DFT results

* Ag4AlF7 (space group #12): r²SCAN electron density of states mass 0.53 m_e, effective density of conduction states at 300 K 9.5e+18 per cm³, distance to the next conduction band 2.27 eV, hole mass 5.1 m_e, hole density of states mass 15 m_e, effective density of valence states at 300 K 1.4e+21 per cm³
* C7H7NO5 (space group #14): r2SCAN+rVV10 electron density of states mass 4.2 m_e, effective density of conduction states at 300 K 2.2e+20 per cm³, distance to the next conduction band 0.00 eV, hole mass 16 m_e, hole density of states mass 9.4 m_e, effective density of valence states at 300 K 7.2e+20 per cm³